First-principles data

intermetallic TiRh4 (space group I4/mmm) was studied in LDA, where its V/N equals 14 Å3/atom.
Within HSE06, CuSb2Te2Tl3 (space group P-4m2) is found to have a theoretical VBM–CBM gap of 0.0 eV.
Na2SrSnBr6 (sodium strontium tin bromide) (space group R3) was studied in r2SCAN, where its theoretical smallest direct gap equals 3.776 eV.
Within r2SCAN, intermetallic Ti2PtCuIn2 (space group P-6m2) is found to have an electron-phonon resistivity at 300 K of 44 μΩ-cm.
Within PBEsol, NaBaScWO6 (space group F-43m) is found to have a formation energy from the elements of -2.8 eV atom⁻¹.
MgSSe7Zn7 (space group P3m1) was studied in PBEsol+U, where its theoretical smallest direct gap equals 1.537 eV.
Within HSE06, Al4As4GaInP2 (space group Cm) (at the lattice parameters of InGaAl4P2Sb4) is found to have a theoretical VBM–CBM gap of 1.2 eV.
Within LDA (VWN), YAu5As (yttrium gold arsenide) (space group P4/mmm) is found to have a density of electronic states g(E) within roughly 0.2 eV on either side of the Fermi level of 0.428 states/eV per atom.
HgPtCl6 (space group C2/m) (+3% uniaxial strain along [001]) was studied in rVV10, where its theoretical VBM–CBM gap equals 1.1 eV.
intermetallic YCu3AgZn2 (space group Fmm2) was studied in PET-OMat-S (machine-learned potential), where its incompressibility equals 96 GPa.
Within PBEsol, KLiBe2As2 (potassium lithium beryllium arsenide) (space group P-3m1) is found to have a C13 of 21.92 GPa, a C33 of 26.73 GPa, a C44 of 23.43 GPa, a ν_VRH of 0.187, a polycrystalline longitudinal elastic wave velocity vl of 5.021 km/s and a transverse elastic wave velocity in the polycrystal of 3.115 km/s.
Within PBEsol, CGeV2 (space group P6_3/mmc) (P = 9 GPa) is found to have a density of electronic states g(E) within roughly 0.2 eV on either side of the Fermi level of 0.634 states/eV per atom.